First-principles data

| crystal | space group | functional | result |
|---|---|---|---|
| Ti3TaAl4 | C2 | MACE-MPA-0 (machine-learned potential) | shear modulus (Hill average) 70.81 GPa; Young's modulus (Hill average) 180.8 GPa; Poisson's ratio (Hill average) 0.277; longitudinal speed of sound in a polycrystal 6.449 km/s; transverse speed of sound in a polycrystal 3.584 km/s; elastic Debye temperature 468.9 K |
| trigonal S5 Se5 V4 Zr1 | P3m1, #156 | r²SCAN+D3(BJ) | volume 19.8 Å³/atom |